First-principles data

GGA-PBE predicts that NbIr2RuO8 (space group Cmm2) (uniaxial [001] strain of +1.6%) has an average DOS within approximately ±0.4 eV of the Fermi level of 0.424 states/eV per atom, a near-EF spin polarization of -3.18 %, a largest single-site spin moment (m_max) of 0.389 μB, a strain energy Es of 2.283 meV/atom and a σ (uniaxial, tension positive) of 4.334 GPa.

GGA-PBE gives Ta10Ge3Si3 (space group Fmm2) an average DOS within approximately ±0.4 eV of the Fermi level of 0.373 states/eV per atom.

GGA-PBEsol predicts that VTaC2 (space group P-6) (lattice parameters set to TaNbC2 values) has an average DOS within approximately ±0.4 eV of the Fermi level of 0.592 states/eV per atom.

optB88-vdW predicts that YBa2Cu3O7 (space group Pmmm) (+2% uniaxial strain along [100]) (remark: doubtful) has an average DOS within approximately ±0.4 eV of the Fermi level of 0.305 states/eV per atom.

GGA-PBEsol predicts that Al3Ta3As8 (space group P-6) has an average DOS within approximately ±0.4 eV of the Fermi level of 0.371 states/eV per atom.

GGA-PBE predicts that CrHf2N3 (space group C2/c) has an average DOS within approximately ±0.4 eV of the Fermi level of 0.427 states/eV per atom, a near-EF spin polarization of 6.97 % and a largest single-site spin moment (m_max) of 2.159 μB.

GGA-PBEsol predicts that ordered W0.5Mo0.5S2 (space group Pm) (+1.2% isotropic strain within the (001) plane) has an average DOS within approximately ±0.4 eV of the Fermi level of 0.319 states/eV per atom.

GGA-PBEsol predicts that Al2Co9Ni (space group P-3m1) (at 2.5 GPa) has an average DOS within approximately ±0.4 eV of the Fermi level of 1.240 states/eV per atom, a near-EF spin polarization of -66.48 % and a largest single-site spin moment (m_max) of 1.766 μB.

GGA-PBE gives TiTaNb5Ru7 (space group Amm2) (+1% uniaxial strain along [100]) an average DOS within approximately ±0.4 eV of the Fermi level of 0.868 states/eV per atom, a strain energy Es of 1.440 meV/atom and a σ (uniaxial, tension positive) of 2.620 GPa.

GGA-PBEsol gives Pb3La5 (space group P6_3/mcm) an average DOS within approximately ±0.4 eV of the Fermi level of 1.063 states/eV per atom.

revTPSS gives NbAsP (space group Cm) (remark: doubtful: the average over energy may be far from the value at the Fermi level itself, and can even change the other way) an average DOS within approximately ±0.4 eV of the Fermi level of 0.146 states/eV per atom.

r²SCAN gives In (space group C2/m) an average DOS within approximately ±0.4 eV of the Fermi level of 0.451 states/eV per atom.